compound & space group & system & theory & average volume per atom [Å3/atom] \\
\hline
Mo$_{3}$W$_{2}$HfN$_{6}$ & P$\bar{3}$m1 & at 2 GPa & GGA-PBEsol & 10.1 \\
In$_4$GaAlP$_6$ & Pm & - & GGA-PBE & 24.4 \\